First-principles data

According to HSE06 ΔSCF on r²SCAN+rVV10 geometries, a C atom (in C5H9N2, which has no bond to the surface; bonded to 3 H and N; C-N 1.46 Å) of reacted 1,3-dimethylimidazol-2-ylidene (turned into C5H9N2 (with H from the slab, with no bond to the surface)) on a-SiO<sub>2</sub> terminated by OSi(CH3)3 (2.1 nm⁻²) and OH (2.1 nm⁻²) (surface coverage 0.69 nm⁻²) (remark: not checked against measurements; one small patch, and a learned potential made the glass; the surface is metastable, as it has a lower form; other products may be lower) has a core-level C 1s binding-energy shift (relative to C bonded to 3 H and N in gaseous IMe) of 0.03 eV.